{"formula": "ordered Zr0.5Ti0.5S2", "sg": "P-3m1", "xc": "DFT (LDA)", "calculated gap between filled and empty levels [eV]": 0.194}
{"formula": "zinc-blende GaSb", "sg": "F-43m", "case": "neutral Sb interstitial, 32-atom cell", "xc": "PBE+D3", "calculated gap between filled and empty levels [eV]": 0.000}